optB88-vdW//r2SCAN+rVV10 predicts that the reaction SiMe2(NMe2)2 → SiMe2(NMe2)* + NMe2* (SiMe2(NMe2)2 = bis(dimethylamino)dimethylsilane) on bare TiN(100) (1.16 nm² cell) (remark: r2SCAN+rVV10 missed its lab check on barriers) has a surface reaction barrier starting from the adsorbed state of 1.02 eV and a transition-state level, with the zero of energy at the separated reactants of -0.37 eV.
PBEsol + Boltzmann transport with a constant relaxation time predicts that P1 Ru2 in Pnma, no. 62 (structure optimized with r2SCAN, axes chosen so that c > a > b) (remark: the same calculation in r2SCAN missed its lab check on Hall coefficients for a constant mean free path; a component's sign depends on the scattering that is assumed) has a low-field ordinary Hall constant at 295 K for a field applied along the a direction (positive if hole-like) of -3.93 ×10⁻¹⁰ m³/C, an ordinary low-field Hall coefficient R$_{H}$ for B ∥ b at 295 K (negative for electrons) of -9.99 ×10⁻¹⁰ m³/C, an ordinary Hall resistivity per unit field ρ$_{H}$/B at 295 K for weak B along c (negative for electron-like conduction) of -3.43 ×10⁻¹⁰ m³/C and an ordinary Hall coefficient R$_{0}$ in the weak-field limit at 295 K, averaged over directions (negative for electron-like carriers) of -5.79 ×10⁻¹⁰ m³/C.
PBE0-D3(BJ)//ωB97X-D3(BJ) predicts that dissociative electron capture by gaseous HCHO to give HCO⁻ and atomic hydrogen (remark: not checked against measurements) has a 0 K thermochemical limit for the reaction of 3.38 eV.
r2SCAN+rVV10 gives the reaction SiH2(NEt2)2 → SiH(NEt2)2* + H* (SiH2(NEt2)2 = bis(diethylamino)silane) at a full inhibitor layer of (dimethylamino)trimethylsilane (bound by SiMe3(NMe2) → SiC5H14N* + ½ H2; 1.9 per nm²), less one molecule per cell, on pristine Ru(0001) (1.57 nm² supercell) (remark: the inhibitors move aside, over an unknown barrier) a net Bader charge of the reacting Ru atom at the TS of -0.31 e, a net Bader charge of the reacting Si atom at the TS of 2.24 e and a net Bader charge of the reacting H atom at the TS of -0.22 e.
transition-state theory with Eckart tunneling on CCSD(T)//ωB97X-D3(BJ) predicts that the gas-phase protolysis SiHCl3 + HCl → SiCl4 + H2 (remark: the same calculation in ωB97M-V missed its lab check on rates) has a log10 rate constant (cm3 molecule-1 s-1, 100 °C, high-P limit) of -39.5, a log10 rate constant (cm3 molecule-1 s-1, 200 °C, high-P limit) of -33.9, a log10 rate constant (cm3 molecule-1 s-1, 300 °C, high-P limit) of -30.2 and a log10 rate constant (cm3 molecule-1 s-1, 400 °C, high-P limit) of -27.6.
one-shot HSE06 on r2SCAN+rVV10 orbitals and geometries predicts that an unsupported 12-cation-layer (010) slab cleaved from ferroelectric o-HfO$_{2}$ (Pca21) (polar axis ∥ c, adsorbate-free) (remark: not checked against measurements; the k-mesh can miss a band edge) has an E$_{ea}$ relative to the bulk conduction-band edge (mean of both sides) of 2.23 eV.
optB88-vdW//r2SCAN+rVV10 predicts that tris(tert-butoxy)(hydroxy)silane adsorbed on amorphous SiO$_{2}$ with 4.1 OH per 100 Å² of surface (1.45 nm² supercell) (remark: not checked against measurements; one patch of a glass that a learned potential made; the slab has a lower form) has an adsorption energy for molecular (undissociated) adsorption, negative if favorable of -1.87 eV.
r2SCAN+rVV10 gives the 180° domain wall on (10-10) in R3c LiNbO3 (the X wall) (remark: not checked against measurements) a polarization difference across the domain wall of 165.4 μC cm⁻², a normal expansion at the domain wall, δ$_{⊥}$ of 0 pm and a largest Bloch-like polar displacement in the wall of 0.000 Å.